We ran LAK on r²SCAN geometries on a Ga atom (with a share of the trapped electrons; neighbours O at 1.88, 1.89, 2.17 and 2.28 Å; nearest metal Zn at 2.30 Å; 2.79 Å from the defect) at an O vacancy holding one H (charge -1; as H on metal; the missing O was bonded to 3 Ga; nearest metals Ga at 1.5 Å, Ga at 2.0 Å, Zn at 2.7 Å, Ga at 2.8 Å and Zn at 3.4 Å) in amorphous gallium zinc oxide with an atomic Ga:Zn ratio of 2:1 (remark: such values missed their lab check; a learned potential made the glass; metals trap two of the electrons; the sign means little, as η is near 1) and found that its C_Q(⁷¹Ga) is 35.5 MHz and its asymmetry parameter of the nuclear quadrupole interaction is 0.95.

When a Ga atom (bonded to 4 O; 3.52 Å from the defect) at an O vacancy holding two H (charge 0; as two H on metals; the missing O was bonded to 2 In and 1 Ga; nearest metals Ga at 1.9 Å, Ga at 2.7 Å, In at 2.9 Å, Ga at 3.2 Å and In at 3.3 Å) in amorphous indium gallium oxide with an atomic In:Ga ratio of 1:2 is calculated with LAK on r²SCAN geometries (remark: such values missed their lab check; a learned potential made the glass), the C_Q(⁷¹Ga) is 15.6 MHz.